HSE06 gives an N vacancy in the near-interface region of SiO2 on polar-face GaN (1.3 Å into the GaN from interface 1 (Ga-face (0001) GaN against SiO2), site bonded to 4 Ga) (remark: one site in one model; the defect moves or rebonds away from this site; includes a wider rearrangement of the stack; this method missed its lab check) a trap energy E_T − E_V for the +1/0 transition, with respect to the GaN valence band of 2.79 eV, a distance below the GaN CBM of the Fermi level at which charge states +1 and 0 have equal formation energy of 0.42 eV, a Fermi level above the amorphous SiO2 VBM at which charge states +1 and 0 have equal formation energy of 3.82 eV, an E_C − E_t (+1/0, a-SiO2) of 3.65 eV, a trap energy E_T − E_V for the 0/-1 transition, with respect to the GaN valence band of 3.03 eV and a distance below the GaN CBM of the Fermi level at which charge states 0 and -1 have equal formation energy of 0.18 eV. HISS gives a near-interface interstitial H atom in the Al2O3-on-GaN(0001) stack (Ga-polar (0001) GaN/Al2O3 interface #1, site 2.5 Å into GaN, 1-fold coordinated to N at q = +1, 2-fold to Ga at q = -1) (remark: one site in one model; a metastable level in HSE06; the same calculation in HSE06 missed its lab check) a trap energy E_T − E_V for the 0/-1 transition, with respect to the GaN valence band of 2.19 eV. TASK gives interstitial H near the Si3N4/GaN interfaces on both polar faces (0.0 Å into the amorphous Si3N4 from interface 2, the N face, (000-1), of GaN against Si3N4, bonded to 1 N at charge +1, bonded to 1 N at charge -1) (remark: one site in one model; the defect moves or rebonds away from this site; the H stays a proton, with its electrons on the stack's own atoms; the same calculation in HSE06 missed its lab check) a trap energy E_T − E_V for the +1/-1 transition, with respect to the GaN valence band of 1.70 eV.